First-principles data

Within LAK on r2SCAN geometries, an O atom (bonded to 3 Ga at 1.83 to 1.88 Å) in amorphous gallium zinc oxide with an atomic Ga:Zn ratio of 5:1 (defect-free quenched configuration #5) (remark: such values missed their lab check; a learned potential made the glass) is found to have a nuclear quadrupole coupling constant C_Q of ¹⁷O of 5.48 MHz.
SiH<sub>2</sub>Cl<sub>2</sub>* → SiHCl<sub>2</sub>* + H* on the Si-terminated MnP-type RhSi(011) surface (b < a < c setting) with 12.6 Si nm⁻² preadsorbed (simulation cell of 1.58 nm² in the surface plane) was studied in optB88-vdW//rev-vdW-DF2 (remark: the same calculation in rev-vdW-DF2 missed its lab check on clean surfaces' barriers; the search may have missed a lower arrangement of the layer), where its activation barrier relative to the adsorbed reactant equals 0.51 eV, its reverse E<sub>a</sub> relative to isolated adsorbed products equals 1.25 eV and its E<sub>TS</sub> − E(gas-phase reactant) equals 0.00 eV.
A Zn atom (bonded to 4 O; 3.42 Å from the defect) at an O vacancy holding one H (charge -1; as H on metal; the missing O was bonded to 2 In and 2 Zn; nearest metals Zn at 1.9 Å, In at 1.9 Å, Zn at 2.1 Å, In at 2.4 Å and Zn at 2.7 Å) in amorphous indium zinc oxide with an atomic In:Zn ratio of 1:3 was studied in r²SCAN (remark: not checked against measurements; a learned potential made the glass; it may ionize in a larger cell; metals trap two of the electrons, and in HSE06 such forms are almost never as stable as charge +1; without the cell's charged background, about 0.2 eV higher per unit of positive charge; with the core hole its sign may differ), where its initial-state chemical shift of the Zn 1s binding energy from its mean in the defect-free film equals 0.51 eV and its initial-state chemical shift of the Zn 1s XPS binding energy from the same atom's defect-free value equals -0.08 eV.
the aqueous cleavage of the Ge-N bond of Ge(OH)3-NHGeH3 (a cluster model of germanium oxynitride) by water (microsolvated by 3 additional waters, in pure water, associative channel) was studied in LC-ωPBE-D3(BJ)/SMD//B3LYP-D4 (remark: this method missed its lab check), where its Gibbs energy change ΔG for forming the prereaction complex from the separated reactants at 25 °C equals 13.5 kJ/mol, its Gibbs free energy of the first transition state (Ge-O bond formation and 2 H transfers) relative to the separated reactants at 25 °C equals 56.8 kJ/mol, its free energy of the adduct intermediate relative to the isolated reactants at 25 °C equals 0.4 kJ/mol, its free energy of the second transition state (Ge–N bond breaking) relative to the isolated reactants at 25 °C equals 18.1 kJ/mol and its Gibbs free energy of the product complex relative to the separated reactants at 25 °C equals 9.9 kJ/mol.
A Ga atom (bonded to 4 O at 1.81 to 1.89 Å) (the higher in coupling of 2 such) in amorphous gallium zinc oxide with an atomic Ga:Zn ratio of 1:1 (defect-free quenched configuration #5) was studied in LAK on r2SCAN geometries (remark: such values missed their lab check; a learned potential made the glass), where its ⁷¹Ga NMR quadrupolar coupling parameter C_Q equals 11.2 MHz.
Within ωB97M-V/SMD//B3LYP-D4, the aqueous reaction with reactants NH<sub>2</sub>OH and Ge(OH)<sub>3</sub>(GeH<sub>3</sub>) and products Ge(OH)<sub>3</sub>(ONH<sub>2</sub>) and GeH<sub>4</sub> (1 mol dm⁻³ in pure water, undissociated forms, no explicit solvent) (remark: checked against only a few measurements) is found to have a free energy of reaction ΔG<sub>r</sub> (T = 25 °C) of 4.5 kJ/mol and an electronic energy of reaction of 9.4 kJ/mol.
Within r2SCAN on HSE06 geometries, a defect pair of Zn substituting for Ga and a missing P atom (ZnGa–VP) in zinc-blende gallium monophosphide (F-43m) (charge +1, spin 1/2, about C3v symmetry, nucleus: Ga with 3 P at 2.32 Å, with the most spin, mean of 3 alike) (remark: this charge is never the stable one) is found to have a N↑ − N↓ in the atom's Voronoi cell of 0.205 electrons.
B on Si's site with added H near the interface of pseudomorphic Si0.75Ge0.25 on Si(001) (within Si<sub>0.75</sub>Ge<sub>0.25</sub>, 3.4 Å from interface no. 1) was studied in HSE06 (remark: one site in one model; the passivant doesn't stay bonded at the defect; its rebonding leaves an atom further out short of a bond; this method missed its lab check), where its 73Ge isotropic hyperfine interaction at the main spin-bearing atom, charge state -1 equals -114.1 MHz.